DFT results

An O atom (bonded to 1 Ga at 1.96 Å and 3 Zn at 1.98 to 2.15 Å; 2.4 Å from the defect's centre; 4.3 Å into the amorphous InGaZn4O7 from the interface) at an O vacancy (charge 0; 2.0 Å into the amorphous InGaZn4O7 from the interface) in a stack of amorphous HfO2 on amorphous InGaZn4O7 was studied in HSE06 ΔSCF (remark: atoms' shifts narrowly missed their lab check; one small model of the interface; includes a wider rearrangement of the stack; atoms move off their sites), where its O 1s binding energy shift with respect to the same atom without the defect equals 0.17 eV. Within PBEsol ΔSCF on HSE06 geometries, an O atom (bonded to 2 Si at 1.64 to 1.66 Å with an angle of 129°; 4.9 Å from the defect's centre; 1.0 Å into the amorphous SiO2 from the interface at the Si face (0001) of 4H-SiC) at a regular C-C bond with added 2 H (charge 0; 0.6 Å into the 4H-SiC from the interface at the Si face (0001) of 4H-SiC) in a stack of polar-face SiO2/4H-SiC interface model 4 (remark: atoms' shifts narrowly missed their lab check; one small model of the interface; the named bond stays whole, and another breaks) is found to have an O 1s binding energy shift with respect to the same atom without the defect of 0.00 eV, an initial-state contribution to the O 1s core-level shift relative to the same atom without the defect of 0.00 eV and an O 1s ΔBE, final-state part (with defect minus without, same atom) of 0.00 eV. Within r2SCAN ΔSCF, a Ta dopant on a Zr site adjacent to a native O interstitial (Ta(Zr)–O(i)) in monoclinic ZrO2 in P21/c (charge -1, atom: O with 1 Ta at 2.02 Å, 2 Zr at 2.16 to 2.25 Å and 5 O at 2.31 to 2.60 Å, part of the defect) (remark: such values missed their lab check) is found to have an O 1s core-level binding energy shift relative to the average over O sites in the perfect crystal of -0.85 eV, an initial-state component of the O 1s XPS chemical shift, referenced to the mean of all oxygen sites in the defect-free crystal of -0.61 eV and a final-state relaxation contribution to the O 1s BE shift from the perfect-lattice O site average of -0.24 eV. An O atom (neighbours Ga at 1.82 Å (which has 4 O), Ga at 1.86 Å (4 O), Ga at 1.95 Å (6 O); 3.97 Å from the defect) at interstitial H (charge -1; as H on metal; nearest metals Ga at 1.5 Å, Ga at 2.5 Å, Ga at 2.8 Å, Ga at 3.2 Å and Ga at 3.4 Å) in Ga2O3 in the amorphous state was studied in LAK ΔSCF on r2SCAN geometries (remark: not checked against measurements; a learned potential made the glass; usually not the lowest form at this charge; without the cell's charged background, about 0.2 eV higher per unit of positive charge), where its O 1s chemical shift in binding energy, referenced to the average of all O sites in the defect-free film equals -0.57 eV. A Re dopant on an Al site (ReAl) in alpha-Al2O3 in R-3c (charge +4, atom: O with 1 Re at 1.82 Å and 3 Al at 1.96 to 2.21 Å, 1.8 Å from the defect) was studied in HSE06 ΔSCF on r2SCAN geometries (remark: such values missed their lab check; less sure, as charge may have moved towards the hole), where its O 1s core-level binding energy shift from the defect-free crystal equals 3.01 eV. An O atom (neighbours Ga at 1.83 Å (which has 4 O), Ga at 1.89 Å (4 O), In at 2.16 Å (4 O)) in amorphous In-Ga oxide (In:Ga = 1:2) (defect-free, quenched sample 4) was studied in r2SCAN ΔSCF (remark: not checked against measurements; a learned potential made the glass), where its O 1s chemical shift in binding energy, referenced to the average of all O sites in the defect-free film equals 0.74 eV. Within PBEsol ΔSCF on r2SCAN geometries, O on P's site next to Sn on In's site in zinc-blende InP in F-43m (charge 0, atom: O with 3 In at 2.17 Å, part of the defect) (remark: such values missed their lab check; one k-point can split like atoms by about 0.3 eV) is found to have an O 1s XPS chemical shift vs. O on the P site (q = +1) of -0.99 eV. Within LAK ΔSCF on r2SCAN geometries, an O atom (of a hydroxyl; neighbours Zn at 2.03 Å (which has 5 O), In at 2.27 Å (6 O), In at 2.36 Å (5 O); H at 0.984 Å; 0.98 Å from the defect) at interstitial H (charge +1; as a hydroxyl; nearest metals Zn at 2.5 Å, Zn at 2.6 Å, Zn at 2.6 Å, In at 2.6 Å and In at 2.8 Å) in a-InZnO (In:Zn = 1:1) (remark: a learned potential made the glass; without the cell's charged background, about 0.2 eV higher per unit of positive charge) is found to have an O 1s chemical shift in binding energy, referenced to the average of all O sites in the defect-free film of 1.34 eV. An O atom (bonded to N, and to Al of the surface) of intact adsorbed N2O on clean AlN(10-10) slab (surface coverage 1.08 nm⁻²) was studied in PBEsol ΔSCF on r2SCAN+rVV10 geometries (remark: not checked against measurements), where its O 1s core-level shift (CLS) from the line of O bound to N in gas-phase N2O equals -5.20 eV. An O atom (of a hydroxyl; neighbours In at 2.28 Å (which has 6 O), In at 2.41 Å (6 O), In at 2.48 Å (6 O); H at 0.965 Å; 0.97 Å from the defect) at interstitial H (charge +1; as a hydroxyl; nearest metals In at 2.7 Å, Zn at 2.7 Å, Zn at 2.8 Å, In at 2.8 Å and In at 2.9 Å) in amorphous In-Ga-Zn oxide (In:Ga:Zn = 4:1:1) was studied in HSE06 ΔSCF on r2SCAN geometries (remark: a learned potential made the glass; without the cell's charged background, about 0.2 eV higher per unit of positive charge), where its O 1s chemical shift in binding energy, referenced to the average of all O sites in the defect-free film equals 1.64 eV. Within HSE06 ΔSCF, an O atom (bonded to 3 Al at 1.73 to 1.94 Å; 3.7 Å from the defect's centre; 3.7 Å into the amorphous Al2O3 from the interface) at interstitial H (charge -1; 4.7 Å into the amorphous Al2O3 from the interface) in a stack of amorphous HfO2 on amorphous Al2O3 (remark: atoms' shifts narrowly missed their lab check; one small model of the interface; not converged with the cell's size) is found to have an O 1s CLS vs. mean BE inside defect-free a-Al2O3 of -0.32 eV. A Cu dopant on a Zn site adjacent to a Li interstitial (Cu(Zn)–Li(i)) in B4 ZnO (charge 0, atom: O with 1 Cu at 1.85 Å, 3 Zn at 1.99 to 2.02 Å and 1 Li at 2.17 Å, 1.8 Å from the defect) was studied in PBEsol ΔSCF on r2SCAN geometries (remark: such values missed their lab check), where its O 1s core-level binding energy shift from the defect-free crystal equals 0.30 eV. Within r2SCAN ΔSCF on HSE06 geometries, an O atom (bonded to 4 Hf at 2.11 to 2.36 Å; 2.3 Å from the defect's centre; 5.2 Å into the monoclinic HfO2 from the interface) at an O vacancy (charge +1; spin moment 1 μB; 5.9 Å into the monoclinic HfO2 from the interface) in a stack of monoclinic HfO2(001) on amorphous SiO2 (remark: atoms' shifts narrowly missed their lab check; one small model of the interface; the mean of any spin-split line) is found to have an O 1s binding energy shift with respect to the same atom without the defect of 0.46 eV. An O atom (of a hydroxyl; neighbours Ga at 1.88 Å (which has 4 O), In at 2.18 Å (6 O); H at 0.969 Å; 0.97 Å from the defect) at interstitial H (charge +1; as a hydroxyl; nearest metals Ga at 2.4 Å, In at 2.6 Å, Zn at 2.7 Å, Ga at 2.9 Å and Zn at 3.4 Å) in low-density amorphous structure of InGaZnO4 at 5.24 grams per cubic centimetre was studied in HSE06 ΔSCF on r2SCAN geometries (remark: a learned potential made the glass; without the cell's charged background, about 0.2 eV higher per unit of positive charge), where its O 1s chemical shift in binding energy, referenced to the average of all O sites in the defect-free film equals 2.20 eV. Within HSE06 ΔSCF on r2SCAN+rVV10 geometries, an O atom (in C4H13HfN2O; bonded to H and Hf; accepting 2 H bonds from O) of the adsorbed product of the step O-Hf(NMe2)3* + H2O → O-Hf(NMe2)2(OH)* + HNMe2 (earlier: Hf(NMe2)4 binds at O-H and loses NMe2 as HNMe2) on OH-terminated amorphous HfO2 (6.7 OH nm⁻²) (surface coverage 0.84 nm⁻²) (remark: not checked against measurements; one small patch, and a learned potential made the glass; the product may have lower forms) is found to have an O 1s binding energy shift relative to O bonded to 2 H in gas-phase H2O of -3.87 eV. Within HSE06 ΔSCF on r2SCAN geometries, an O atom (of a hydroxyl; neighbours Ga at 1.89 Å (which has 4 O), Ga at 1.99 Å (5 O); H at 0.980 Å; 0.98 Å from the defect) at interstitial H (charge -1; as a hydroxyl; nearest metals Ga at 2.4 Å, Ga at 2.4 Å, In at 2.8 Å, Ga at 2.9 Å and Ga at 3.0 Å) in amorphous In-Ga-Zn oxide (In:Ga:Zn = 1:2:1) (remark: a learned potential made the glass; it may ionize in a larger cell; metals trap two of the electrons, and in HSE06 such forms are almost never as stable as charge +1; includes a lasting rearrangement of the glass; without the cell's charged background, about 0.2 eV higher per unit of positive charge) is found to have an O 1s chemical shift in binding energy, referenced to the average of all O sites in the defect-free film of 2.15 eV. An O atom (neighbours Ga at 1.89 Å (which has 5 O), In at 2.15 Å (5 O), In at 2.16 Å (6 O); 2.78 Å from the defect) at interstitial H (charge -1; as H on metal; nearest metals Zn at 1.9 Å, In at 1.9 Å, Zn at 2.1 Å, Zn at 2.2 Å and In at 3.4 Å) in amorphous multicomponent oxide with In, Ga and Zn cations in a mole ratio of 2:1:3 was studied in r2SCAN ΔSCF (remark: not checked against measurements; a learned potential made the glass; usually not the lowest form at this charge; includes a lasting rearrangement of the glass; without the cell's charged background, about 0.2 eV higher per unit of positive charge), where its O 1s chemical shift in binding energy, referenced to the average of all O sites in the defect-free film equals -0.65 eV. An O atom (neighbours Zn at 2.05 Å (which has 5 O), In at 2.13 Å (6 O), In at 2.14 Å (6 O), In at 2.28 Å (6 O); 2.55 Å from the defect) at an O vacancy holding one H (charge -1; as H on metal; the missing O was bonded to 1 In and 3 Zn; nearest metals Zn at 1.3 Å, In at 2.0 Å, Zn at 2.1 Å, Zn at 2.3 Å and Zn at 3.1 Å) in a-InZnO (In:Zn = 1:3) was studied in HSE06 ΔSCF on r2SCAN geometries (remark: not checked against measurements; a learned potential made the glass; it may ionize in a larger cell; metals trap two of the electrons, and in HSE06 such forms are almost never as stable as charge +1; without the cell's charged background, about 0.2 eV higher per unit of positive charge), where its O 1s chemical shift in binding energy, referenced to the average of all O sites in the defect-free film equals -0.57 eV. Within HSE06 ΔSCF, an O atom (bonded to 3 Zr at 1.96 to 2.18 Å; 3.3 Å from the defect's centre; 1.5 Å into the amorphous ZrO2 from the interface) at an O vacancy (charge +1; spin moment 1 μB; 2.8 Å into the amorphous ZrO2 from the interface) in a stack of amorphous SiO2 with an amorphous ZrO2 overlayer (remark: atoms' shifts narrowly missed their lab check; one small model of the interface; the mean of any spin-split line; includes a wider rearrangement of the stack; atoms move off their sites) is found to have an O 1s binding energy shift with respect to the same atom without the defect of 0.71 eV. An O atom (bonded to 2 Zn at 1.90 Å and 1 In at 2.01 Å; 2.5 Å from the defect's centre; 0.3 Å into the amorphous InGaZnO4 from the interface) at an O vacancy (charge 0; 2.4 Å into the amorphous InGaZnO4 from the interface) in a stack of amorphous HfO2 on amorphous InGaZnO4 was studied in PBEsol ΔSCF on HSE06 geometries (remark: atoms' shifts narrowly missed their lab check; one small model of the interface; includes a wider rearrangement of the stack; atoms move off their sites), where its O 1s CLS vs. mean BE inside defect-free a-InGaZnO4 equals -0.50 eV, its initial-state term of the O 1s XPS chemical shift, measured from the mean peak position within the amorphous InGaZnO4 layer of the model without the defect equals -0.39 eV and its O 1s binding energy shift arising from final-state effects, relative to the average line inside the amorphous InGaZnO4 in the absence of the defect equals -0.11 eV. Within HSE06 ΔSCF on r2SCAN geometries, an O atom (neighbours Ga at 1.95 Å (which has 4 O), Zn at 2.09 Å (5 O), In at 2.20 Å (5 O), In at 2.23 Å (6 O); 2.53 Å from the defect) at an O vacancy holding one H (charge +1; as H on metal; the missing O was bonded to 1 In, 1 Ga and 1 Zn; nearest metals Ga at 1.8 Å, In at 2.1 Å, Zn at 2.3 Å, Ga at 3.1 Å and In at 3.7 Å) in amorphous multicomponent oxide with In, Ga and Zn cations in a mole ratio of 3:2:1 (remark: not checked against measurements; a learned potential made the glass; without the cell's charged background, about 0.2 eV higher per unit of positive charge) is found to have an O 1s chemical shift in binding energy, referenced to the average of all O sites in the defect-free film of 0.25 eV. Within r2SCAN ΔSCF on HSE06 geometries, an O atom (bonded to 1 H at 0.98 Å and 3 In at 2.27 to 2.30 Å; bonded to the added H; 2.8 Å into the bixbyite In2O3 from the interface) at Hf on In's site with added H (charge +2; 3.6 Å into the bixbyite In2O3 from the interface) in a stack of Al2O3 (amorphous) on In2O3(001) (bixbyite) (remark: atoms' shifts narrowly missed their lab check; one small model of the interface) is found to have a core-level O 1s binding-energy shift (relative to the mean line inside the bixbyite In2O3 without the defect) of 2.56 eV. Within r2SCAN ΔSCF, a Hf dopant on a La site adjacent to a H interstitial (Hf(La)–H(i)) in A-La2O3 (charge 0, on the O site with 4 La at 2.37 to 2.45 Å, atom: O with 1 Hf at 2.18 Å and 4 La at 2.67 to 2.79 Å, 2.2 Å from the defect) (remark: such values missed their lab check) is found to have an oxygen 1s core-electron binding energy minus its value at the same site in the defect-free lattice of 0.47 eV, an O 1s core-level binding energy shift relative to the average over O sites in the perfect crystal of 0.21 eV, an initial-state component of the oxygen 1s XPS chemical shift, referenced to the same crystallographic site in the defect-free host of 0.33 eV and a final-state contribution to the O 1s core-level shift relative to the same site in the perfect crystal of 0.14 eV. Within r2SCAN ΔSCF, an O atom (neighbours In at 2.10 Å (which has 5 O), In at 2.13 Å (6 O), Zn at 2.14 Å (5 O), In at 2.18 Å (5 O)) in a-InZnO (In:Zn = 5:1) (quenched structure 7, no defects) (remark: not checked against measurements; a learned potential made the glass) is found to have an O 1s chemical shift in binding energy, referenced to the average of all O sites in the defect-free film of -0.44 eV. An O atom (bonded to 2 Hf at 2.01 to 2.63 Å, 1 Zr at 2.13 Å and 1 La at 2.26 Å; bonded to the added La; 4.0 Å into the orthorhombic Hf0.5Zr0.5O2 from the electrode's outer plane that the polarization points away from) at La on Zr's site (2.9 Å into the orthorhombic Hf0.5Zr0.5O2 from the electrode's outer plane that the polarization points away from) in a stack of orthorhombic Hf0.5Zr0.5O2 capacitor with TiN(111) electrodes and an excess of 5.6 oxygen atoms per nm² was studied in PBEsol ΔSCF on r2SCAN geometries (remark: atoms' shifts narrowly missed their lab check; one small model of the interface; the oxide has a head-to-head domain wall; the shift's zero is unsure by a few tenths of an eV), where its chemical shift of the O 1s line relative to its mean in defect-free orthorhombic Hf0.5Zr0.5O2 3 to 5.5 Å from the metal equals -0.63 eV, its initial-state part of the O 1s shift (relative to the mean line 3 to 5.5 Å from the metal in the orthorhombic Hf0.5Zr0.5O2 without the defect) equals -0.70 eV and its final-state (screening) part of the O 1s shift (relative to the mean line 3 to 5.5 Å from the metal in the orthorhombic Hf0.5Zr0.5O2 without the defect) equals 0.07 eV. Within LAK ΔSCF on r2SCAN geometries, an O atom (neighbours Zn at 1.92 Å (which has 4 O), Ga at 1.94 Å (5 O), Zn at 1.96 Å (4 O), Zn at 2.09 Å (4 O)) in amorphous multicomponent oxide with In, Ga and Zn cations in a mole ratio of 1:3:6 (quenched structure 7, no defects) (remark: not checked against measurements; a learned potential made the glass) is found to have an O 1s chemical shift in binding energy, referenced to the average of all O sites in the defect-free film of -0.58 eV. An O atom (of a hydroxyl; neighbours Ga at 2.04 Å (which has 6 O), In at 2.32 Å (5 O), In at 2.39 Å (6 O); H at 0.971 Å; 0.97 Å from the defect) at interstitial H (charge +1; as a hydroxyl; nearest metals Ga at 2.4 Å, In at 2.6 Å, Ga at 2.9 Å, In at 2.9 Å and In at 3.1 Å) in amorphous In-Ga oxide (In:Ga = 2:1) was studied in r2SCAN ΔSCF (remark: a learned potential made the glass; without the cell's charged background, about 0.2 eV higher per unit of positive charge), where its O 1s chemical shift in binding energy, referenced to the average of all O sites in the defect-free film equals 1.82 eV. Within HSE06 ΔSCF, an O atom (bonded to 2 Si at 1.65 to 1.66 Å with an angle of 142°; 5.8 Å from the defect's centre; 0.1 Å into the Si from the Si/SiO2 interface at the channel's upper face) at interstitial H (charge 0; spin moment 1 μB; 1.4 Å into the amorphous SiO2 from the Si/SiO2 interface at the channel's upper face) in a stack of HfO2/SiO2 bilayer on (001) silicon (remark: atoms' shifts narrowly missed their lab check; one small model of the interface; the mean of any spin-split line; includes this model's interface dipole) is found to have an O 1s binding energy shift with respect to the average peak position within the amorphous SiO2 on top of the channel without the defect of -1.01 eV. Within LAK ΔSCF on r2SCAN geometries, an O atom (neighbours Ga at 1.92 Å (which has 4 O), Zn at 1.96 Å (4 O), Zn at 2.03 Å (3 O), Zn at 2.15 Å (5 O); 2.89 Å from the defect) at an O vacancy (charge 0; the missing O was bonded to 1 Ga and 2 Zn; nearest metals Ga at 1.5 Å, Zn at 1.7 Å, Zn at 2.2 Å, Zn at 3.1 Å and Zn at 3.2 Å) in amorphous multicomponent oxide with In, Ga and Zn cations in a mole ratio of 1:1:4 (remark: not checked against measurements; a learned potential made the glass) is found to have an O 1s chemical shift in binding energy, referenced to the average of all O sites in the defect-free film of 0.17 eV. Within HSE06 ΔSCF on r2SCAN geometries, the O atom (of those within 4 Å) whose 1s level changes most at interstitial H (charge -1) in amorphous multicomponent oxide with In, Ga and Zn cations in a mole ratio of 2:1:2 (remark: not checked against measurements; a learned potential made the glass; without the cell's charged background, about 0.2 eV higher per unit of positive charge; some sites aren't minima in HSE06; some sites include a lasting rearrangement of the glass; most sites probably have a lower form) is found to have a relative O 1s binding energy (O mean in the defect-free film set to zero), mean across the 4 sites with 1 In + 3 Zn coordination of -0.41 eV. An O atom (bonded to 2 Si at 1.72 to 1.80 Å and 1 Ga at 1.96 Å; 0.8 Å from the defect's centre; 1.4 Å into the amorphous SiO2 from the interface at the N face (000-1) of GaN) at an O vacancy (charge +2; 1.7 Å into the amorphous SiO2 from the interface at the N face (000-1) of GaN) in a stack of GaN/SiO2 heterostructure formed on the polar surfaces of GaN was studied in PBEsol ΔSCF on HSE06 geometries (remark: atoms' shifts narrowly missed their lab check; one small model of the interface; atoms move off their sites), where its O 1s CLS vs. mean BE inside defect-free a-SiO2 equals 2.22 eV, its initial-state term of the O 1s XPS chemical shift, measured from the mean peak position within the amorphous SiO2 layer of the model without the defect equals 3.27 eV and its O 1s binding energy shift arising from final-state effects, relative to the average line inside the amorphous SiO2 in the absence of the defect equals -1.05 eV. Within LAK ΔSCF on r2SCAN geometries, an O atom (neighbours Zn at 2.05 Å (which has 4 O), Zn at 2.08 Å (4 O), In at 2.10 Å (5 O), In at 2.16 Å (4 O); 2.46 Å from the defect) at an O vacancy (charge +2; the missing O was bonded to 3 In and 1 Zn; nearest metals In at 2.5 Å, In at 2.6 Å, Zn at 2.7 Å, In at 2.9 Å and In at 3.4 Å) in amorphous multicomponent oxide with In, Ga and Zn cations in a mole ratio of 3:1:1 (remark: not checked against measurements; a learned potential made the glass; without the cell's charged background, about 0.2 eV higher per unit of positive charge) is found to have an O 1s chemical shift in binding energy, referenced to the average of all O sites in the defect-free film of 0.78 eV.